DFT results

Task: estimate the DFT (r2SCAN) result for Cl_O in a-InGaZnO4 (cooling rate 270 K/ps) (where the host O had bonds of 1.84, 2.05, 2.14 and 2.18 Å to Ga, Zn, In and Zn, respectively) (remark: a learned potential made the glass; not checked against measurements; one site in one model; includes a lasting rearrangement of the glass).
Answer: O vacancy filling energy relative to ½Cl2 (q = 0 empty, q = +1 filled, E_F at the CBM, negative if exothermic) -2.34 eV and O vacancy filling energy relative to ½Cl2 (q = +2 empty, q = +1 filled, E_F at the CBM, negative if exothermic) -3.07 eV

Task: estimate the HSE06 on r2SCAN geometries result for an O atom (bonded to 2 In and 1 Ga; 3.18 Å from the defect) at interstitial H (charge +1; as a hydroxyl; nearest metals Ga at 2.3 Å, In at 2.4 Å, Ga at 2.6 Å, In at 3.0 Å and In at 3.4 Å) in amorphous indium gallium oxide with an atomic In:Ga ratio of 2:1 (remark: such values missed their lab check; a learned potential made the glass).
Answer: ¹⁷O C_Q 4.26 MHz

Q: What does DFT (r2SCAN) give for Mo on In's site next to a vacancy of In in bixbyite In2O3 [Ia-3] (in its lowest form at each charge) (remark: not checked against measurements)?
A: The V_rel (q = 0) is -0.8 Å^3, the min. slope of formation energy vs. (001) biaxial tensile strain across orientational variants of the defect, charge 0 is -33 meV/%, the max. slope of formation energy vs. (001) biaxial tensile strain across orientational variants of the defect, charge 0 is 31 meV/%, the lowest slope of formation energy vs. tensile strain among defect orientations, uniaxial stress along [110], charge 0 is -21 meV/% and the highest slope of formation energy vs. tensile strain among defect orientations, uniaxial stress along [110], charge 0 is 32 meV/%.

Q: What does hybrid DFT (HSE06) give for interstitial H near the Al2O3/In-terminated InP(001) interface (4.4 Å into the amorphous Al2O3 from interface 1, the upper cation-terminated (001) face of InP against Al2O3, bonded to 1 O at charge +1, bonded to 2 Al at charge -1) (remark: one site in one model)?
A: The total spin magnetic moment (q = -1) is 0.00 Bohr magnetons, the minimum bond length at the H atom (H–Al bond), charge state -1 is 1.792 Å and the IAO charge on the hydrogen atom (q = -1) is -0.27 e.

Q: What does rev-vdW-DF2 give for breakdown of CH2NH already adsorbed on Al/Ru-terminated RuAl(110) into CH2* and NH* (remark: this method missed its lab check)?
A: The activation barrier relative to the adsorbed reactant is 1.16 eV and the saddle-point energy with respect to the gaseous reactant is -0.77 eV.

Task: estimate the HSE06 on r2SCAN geometries result for an O atom (bonded to 1 Ga and 2 Zn; 3.07 Å from the defect) at interstitial H (charge -1; as a hydroxyl; nearest metals Zn at 2.2 Å, Zn at 2.4 Å, Zn at 2.4 Å, Zn at 2.4 Å and Zn at 2.7 Å) in amorphous gallium zinc oxide with an atomic Ga:Zn ratio of 1:2 (remark: such values missed their lab check; a learned potential made the glass; metals trap two of the electrons, and in HSE06 such forms are almost never as stable as charge +1; includes a lasting rearrangement of the glass).
Answer: ¹⁷O C_Q 4.38 MHz

Task: estimate the r2SCAN-D4//ωB97X-D3(BJ) result for the gas-phase ligand exchange SiH2(CH3)(N(CH3)2) + Al(CH3)3 → SiH(CH3)2(N(CH3)2) + AlH(CH3)2 (remark: not checked against measurements).
Answer: enthalpy barrier at 298 K with respect to the free reactants on the singlet potential energy surface 37.4 kJ/mol

Q: What does DFT (r2SCAN) give for As on Si's site next to interstitial H in 4H-SiC [P63mc] (on the quasi-cubic site of Si, net spin 1 μB at charge +1 and 0 μB at charge 0, in a metastable form at charge 0) (remark: one charge is never the lowest (negative U); such energies were too low in their lab check)?
A: The vertical emission energy for radiative capture of an electron by the defect in charge state +1 is 1.03 eV, the vertical excitation energy from the defect level to the CBM, initial charge state 0 is 2.19 eV, the vertical photoluminescence energy for hole capture at charge 0 is 0.42 eV and the vertical valence-band-to-defect transition energy, initial charge +1 is 1.58 eV.